DFT results

gas-phase reaction HiPr-amd → CH3CH(CH3)NC(CH3)NC(CH3)CH3 + H2, HiPr-amd: N,N'-diisopropylacetamidine by PBE0-D3(BJ) (remark: the same calculation in ωB97M-V missed its lab check on main-group barriers) → enthalpy of activation at 298 K for a single step 213.0 kJ mol⁻¹, ΔS‡(298 K, 1 bar), single step -13 J/(mol K)
zinc-blende InP (F-43m), Cd on In's site, charge -1, no free-carrier scattering, 1e20 defects/cm³ by r²SCAN + T-matrix and Boltzmann transport (remark: this method missed its lab check on dopants that give free carriers; the defect's scattering is probably a little low) → lattice thermal conductivity κ$_{L}$ at 300 K for a boundary mean free path of 20 nm 4.45 W/m·K, lattice thermal conductivity κ$_{L}$ at 300 K for a boundary mean free path of 100 nm 11.2 W/m·K, lattice thermal conductivity κ$_{L}$ at 300 K for a boundary mean free path of 1000 nm 26.2 W/m·K
clean Si(100)-p(2×2) surface with asymmetric dimers, C atom (bonded to H, O and 2 C) of intact adsorbed iPrOH, at a coverage of 0.85/nm² by r²SCAN on r²SCAN+rVV10 geometries → ground-state Bader charge of C 0.34 e
adlayer of NiCp on Ni(111), surface cell area 1.32 nm² by optB88-vdW//rev-vdW-DF2 (remark: not checked against measurements; lies above a mixture of thinner and denser layers in rev-vdW-DF2) → average formation energy per adsorbate at a coverage of 2.3 nm⁻², relative to bulk Ni and gas-phase CH$_{4}$ and H$_{2}$ 5.19 eV
magnesium- and silicon-codoped wurtzite GaN, with 25% and 25% of cation sites occupied, respectively, stress-free, one Ga$_{24}$Mg$_{12}$Si$_{12}$N$_{48}$ SQS, most favourable unconstrained ferroelectric reversal path identified in a cell of 48 f.u. by r2SCAN (remark: not checked against measurements) → ferroelectric switching barrier 105.3 meV per formula unit
amorphous indium gallium zinc oxide with an atomic ratio of In:Ga:Zn = 1:1:4, Zn atom (bonded to 4 O; 3.56 Å from the defect) at an O vacancy holding two H (charge 0; as two H on metals; the missing O was bonded to 4 Zn; nearest metals Zn at 1.9 Å, Zn at 2.0 Å, Zn at 2.1 Å, Zn at 2.1 Å and Zn at 3.7 Å) by LAK on r²SCAN geometries (remark: such values missed their lab check; a learned potential made the glass; includes a lasting rearrangement of the glass) → ⁶⁷Zn quadrupolar coupling constant C_Q 28.7 MHz
initially bare Cu(111), after adsorbing 9.1 F per nm², 0.66 nm² cell by r²SCAN+rVV10 (remark: from a provisional projection) → pre-modification mean ICOHP of the Cu-Cu back bonds that survive, at surface Cu that becomes bonded to 1 added F -0.86 eV, final-state average ICOHP of the unbroken back bonds to Cu of surface Cu atoms having 1 added F neighbours -0.80 eV
gas-phase reaction MoO2Br2 + SiH(OSiH3)3 → Mo(OSi(OSiH3)3)(OH)Br2, second reactant: a molecular model of a hydride; surface modeled: silica by ωB97M-V//ωB97X-D3(BJ) (remark: not checked against measurements; the new group bends back onto the metal, which a surface may not allow) → Δ$_{r}$H(298 K) -161.2 kJ mol⁻¹, Gibbs free energy change for the reaction at 100 °C and 1 bar -96.7 kJ mol⁻¹, Gibbs free energy change for the reaction at 200 °C and 1 bar -78.5 kJ mol⁻¹, Gibbs free energy change for the reaction at 300 °C and 1 bar -60.4 kJ mol⁻¹, Gibbs free energy change for the reaction at 400 °C and 1 bar -42.4 kJ mol⁻¹
dissociation of gaseous Co(CO)(NO)(OH$_{2}$) into Co(CO)(NO) and H$_{2}$O by r²SCAN-D4//ωB97X-D3(BJ) (remark: not checked against measurements) → energy required to break the bond at T = 0 K 0.89 eV
tetragonal (P42/nmc) Hf0.5Zr0.5O2 with Ge on 18.8% of the cation sites, stress-free, one quasi-random Hf13Zr13Ge6O64 cell by r²SCAN+rVV10 (remark: the tetragonal cell is distorted, and is tetragonal only on average) → theoretical density 7.806 g/cm3, effective frequency of the polar lattice vibrations 263 cm⁻¹
aqueous cleavage of the Si-N bond of Si(OH)3-NHSiH3 (a cluster model of silicon nitride) by H2O2 (keeping its O-O bond), 3 additional explicit water molecules, 1 M etchant, associative mechanism by r²SCAN-D4/SMD//B3LYP-D4 (remark: this method missed its lab check; in ωB97M-V/SMD it lies below a neighboring minimum, so is no barrier from that side) → ΔG‡(TS1) vs. separated reactants (Si–O formation + H transfer, 25 °C) 69.7 kJ mol⁻¹, TS2 free energy referenced to the free reactants (H-transfer step, T = 25 °C) 64.3 kJ mol⁻¹
amorphous InGaZnO4 with 6.9 OH per nm², F atom (bonded to W; accepting an H bond from O; one of 4 alike) of intact adsorbed WF6, coverage 0.86 per nm² by HSE06 ΔSCF on r²SCAN+rVV10 geometries (remark: not checked against measurements; one small patch, and a learned potential made the glass; the surface is metastable, as it has a lower form; a bond of the surface opens) → ΔE$_{B}$(F 1s) relative to W-bonded F in WF$_{6}$ gas -3.53 eV
Pd(110) + 2.3 Cl/nm² (adsorbed on the bare surface), 0.86 nm² surface cell by r²SCAN+rVV10 (remark: from a provisional projection; its electronic state is in doubt; r2SCAN+rVV10's magnetism here may be an artefact) → pre-modification mean ICOHP of the Pd-Pd back bonds that survive, at surface Pd that becomes bonded to 1 added Cl -0.99 eV, final-state average ICOHP of the unbroken back bonds to Pd of surface Pd atoms having 1 added Cl neighbours -0.92 eV
CF$_{3}$COOH/α-Al$_{2}$O$_{3}$(0001) adsorption system, bare surface, undissociated, 0.73 molecules/nm² by r²SCAN+rVV10 (remark: not checked against measurements; at best metastable, as a reacted form is lower in r2SCAN+rVV10; a bond of the surface opens) → electronic adsorption energy ΔE$_{ads}$, exothermic negative -1.46 eV
the gas-phase dissociative electron attachment e⁻ + MgClBr → MgCl⁻ + Br by CCSD(T)//ωB97X-D3(BJ) (remark: not checked against measurements) → thermodynamic threshold (T = 0 K) 2.53 eV
reactant complex of the gas-phase reaction Al(CH3CH(CH3)O)(CH3)2 + Si(NH2)4 → Al(NHSi(NH2)3)(CH3)2 + CH3CH(CH3)OH, singlet; second reactant: a molecular model of an amino group; surface modeled: silicon nitride by PW6B95-D3(BJ)//ωB97X-D3(BJ) (remark: not checked against measurements) → enthalpy minus the summed enthalpies of the isolated reactants, all at 298 K -115.1 kJ mol⁻¹